DFT results

HSE06 predicts that an added N atom (bonded to 2 O at 1.19 to 1.26 Å and 1 Al at 1.98 Å; 5.0 Å into the amorphous Al2O3 from the interface) at an O vacancy with added N (charge +5; 5.0 Å into the amorphous Al2O3 from the interface) in a stack of a-Al2O3/a-InGa3Zn2O8 stack (remark: one small model of the interface; includes a wider rearrangement of the stack; atoms move off their sites) has a ground-state intrinsic atomic orbital (IAO) charge on the nitrogen atom of 0.36 e.
HSE06 gives an added N atom (bonded to 2 O at 1.29 to 1.34 Å and 1 Ga at 1.96 Å; 3.4 Å into the amorphous InGaZnO4 from the interface) at an O vacancy with added N (charge +4; spin moment 1 μB; 3.4 Å into the amorphous InGaZnO4 from the interface) in a stack of a-Al2O3/a-InGaZnO4 stack (remark: one small model of the interface; includes a wider rearrangement of the stack; an unsure alignment; atoms move off their sites; the defect has rebonded away from its first site) a ground-state intrinsic atomic orbital (IAO) charge on the nitrogen atom of 0.15 e.
HSE06 predicts that an N atom (bonded to 2 N at 1.45 Å with an angle of 119°; 0.7 Å from the defect's centre; 3.5 Å into the GaN from the interface at the Ga face (0001) of GaN) at a Ga vacancy (charge +2; spin moment 1 μB; 3.4 Å into the GaN from the interface at the Ga face (0001) of GaN) in a stack of Al2O3 film on the GaN(0001) substrate (remark: one small model of the interface; the glass has partly ordered; includes a wider rearrangement of the stack; atoms move off their sites) has a ground-state intrinsic atomic orbital (IAO) charge on the nitrogen atom of -0.06 e.